Formula	System	Theory	Result
[Ni(C6H4O2)(OH)(H2O)3]- in aqueous media	octahedral, triplet, ligand bound by 2 phenolic O; ligand, in any protonation state: catecholate	B3LYP-D4/C-PCM with 12 explicit outer waters	mean bond length from Ni to the ligand's phenolic O 2.062 Å; mean bond length from Ni to hydroxide 2.048 Å; mean bond length from Ni to water 2.162 Å; number of hydrogen bonds donated to the outer waters 6; number of hydrogen bonds accepted from the outer waters 8
aqueous [Ni(C6H5O)(H2O)5]⁺	octahedral, triplet, ligand bound by 1 phenolic O; ligand, in any protonation state: phenolate	B3LYP-D4/C-PCM with 12 explicit outer waters	mean bond length from Ni to the ligand's phenolic O 2.081 Å; mean bond length from Ni to water 2.105 Å; number of hydrogen bonds donated to the outer waters 8; number of hydrogen bonds accepted from the outer waters 5